Computed values

According to DFT (r2SCAN), LaRh3 (R-3m) has a phonon energy below which half of the resistivity at 77 K lies of 5.6 meV.

According to HSE06 + SOC, electrons in W₂Ta₂O₁₁ (R-3m) has a highest power factor over relaxation time (300 K) of 3.8 ×10¹⁰ W/(m K² s), a highest power factor over relaxation time (600 K) of 14 ×10¹⁰ W/(m K² s) and a highest power factor over relaxation time (900 K) of 28 ×10¹⁰ W/(m K² s).

According to r²SCAN+rVV10, Au₂K₃RbAs₂ (Pm) (300 K) has a lattice thermal conductivity within one 100 nm grain (a) of 0.78 W/(m K), a lattice thermal conductivity within one 100 nm grain (b) of 0.70 W/(m K) and a lattice thermal conductivity within one 100 nm grain (c) of 0.79 W/(m K).

According to r²SCAN+rVV10, CsTmSiS4 (P212121) (at 600 K) has a lattice thermal conductivity (a) of 0.60 W/(m K), a lattice thermal conductivity (b) of 0.80 W/(m K) and a lattice thermal conductivity (c) of 0.31 W/(m K).

According to HSE06 + SOC, electrons in RbSn2Br5 (I4/mcm) has a Seebeck coefficient at 300 K (doping 1e+18 per cm³) of -482 μV/K, a Seebeck coefficient at 300 K (doping 1e+19 per cm³) of -285 μV/K, a Seebeck coefficient at 300 K (doping 1e+20 per cm³) of -98 μV/K and a Seebeck coefficient at 300 K (doping 1e+21 per cm³) of -47 μV/K.

At the DFT (r2SCAN) level, RhTbSr₃O₆ (R-3c) (300 K) shows a frequency below which heat is carried (50%) of 66 cm-1 and a frequency below which heat is carried (90%) of 163 cm-1.

According to r²SCAN+U and HSE06, V₃SnO₈ (Cm) has an elastic constant (C46) of -8.5 GPa.

According to r²SCAN+U, VCr₂InO₆ (R3) has a highest phonon frequency of 677 cm-1, a highest longitudinal phonon frequency at gamma of 664 cm-1, a mean phonon frequency of 385 cm-1, a Debye temperature of the mean phonon frequency of 738 K, a widest phonon gap of 11 cm-1 and a zero point energy of 71.6 meV/atom.